NiFe3 [R-3m], (0001) face, film thickness 4.8 Å by HSE06 => calculated Eg 0.00 eV
Sc7CBr12 [R3], Cl_Br defect (site 3 of 4), 1-in-24 replacement by MS1 (remark: doubtful: it includes the strain energy of another functional's geometry) => ΔE_sub -0.46 eV
Hf2MgS4 [C2/m], (001) face, film thickness 11.0 Å by r2SCAN+rVV10 => electron work function 4.84 eV
TiS [P-6m2], Sn_Ti defect, 1-in-18 replacement by r2SCAN+SOC => density of states N(E) averaged over approximately EF ± 0.4 eV 0.333 states/eV per atom
MnFe2Ni3 [P4/nmm] by PBEsol => atomic volume 10.7 Å3/atom
K2HfH6 [P-62m], (10-10) surface, 16.3 Å film by HSE06 => surface energy γ 0.40 J/m^2
PbHgMgGeAs4 [C2] by PET-OMat-S (machine-learned potential) => atomic volume 28.4 Å3/atom
ZnNaKO2 [C2/c], (001) face, film thickness 6.7 Å by r2SCAN+rVV10 => ionization energy 3.98 eV
PdV5 [C2/m], (100) face, film thickness 8.9 Å by HSE06 => electron work function 3.98 eV
MgMnPd6 [I4mm], (100) surface, 7.8 Å film by AM05 => electron work function 4.48 eV
MoZrGe [Pnma], (001) face, film thickness 8.3 Å by r2SCAN+SOC => density of states N(E) averaged over approximately EF ± 0.2 eV 0.669 states/eV per atom
SrN6 [Fddd], (010) face, film thickness 11.5 Å by PBEsol => ionization energy 5.66 eV